Computed values

- Br$_4$MnRb$_2$ in Fmmm, +2% uniaxial deformation along [001]: r2SCAN magnetization M 0.0 Bohr magnetons per atom
- Ge$_2$Pt$_7$V in I4/mmm: MS-B86bl magnetization M 0.1 Bohr magnetons per atom